At the DFT-r2SCAN level, a neutral titanium vacancy (V(Ti)) in half-Heusler PdTiGe (calculated in a cell of 48 atoms) shows a mean outward shift of the defect site's first shell of neighbours of -0.098 Å and a largest shift of a host atom of 0.098 Å.
According to DFT-r2SCAN, a neutral Pd-on-Zn antisite in RhPdZnGa in P4mm (32-atom cell) has a mean outward shift of the defect site's first shell of neighbours of 0.018 Å and a largest shift of a host atom of 0.129 Å.
According to DFT-r2SCAN, a neutral Mo vacancy (site 3 of 5) in WMo11 in Immm (24-atom cell) has a mean outward shift of the defect site's first shell of neighbours of -0.016 Å and a largest shift of a host atom of 0.020 Å.
According to DFT-HSE06, a neutral fluorine vacancy (V(F)) in CrLi₂O₂F in #164 (calculated in a cell of 24 atoms) (remark: not the ground state) has a mean outward shift of the defect site's first shell of neighbours of 0.050 Å and a largest shift of a host atom of 0.050 Å.
At the DFT-r2SCAN level, a neutral vanadium antisite on the ruthenium site (site 1 of 3) in Ir₃Ru₃V₂ in #6 (calculated in a cell of 32 atoms) shows a mean outward shift of the defect site's first shell of neighbours of 0.015 Å and a largest shift of a host atom of 0.149 Å.
According to r2SCAN+D3(BJ), a neutral In vacancy (site 5 of 7) in In7GaSe7S in Pm (32-atom cell) has a mean outward shift of the defect site's first shell of neighbours of -0.515 Å and a largest shift of a host atom of 1.173 Å.
At the DFT-r2SCAN level, a neutral silver antisite on the gold site (Ag(Au)) (next to 2 Pd and 6 Sn) in Sn₈AgAu₄Pd₃ in #164 (calculated in a cell of 48 atoms) shows a mean outward shift of the defect site's first shell of neighbours of 0.009 Å and a largest shift of a host atom of 0.023 Å.
According to DFT-r2SCAN, a neutral Ag vacancy in Y3Pd3Ag2 in P63/mcm (32-atom cell) has a mean outward shift of the defect site's first shell of neighbours of 0.067 Å and a largest shift of a host atom of 0.115 Å.